DFT results

When CeZr3O8 (space group Pm-3m) is calculated with r2SCAN (remark: doubtful: the cell and its end members may not have kept one structure), the mixing energy relative to CeO2 and ZrO2 in the Fm-3m structure is 36.67 meV per atom.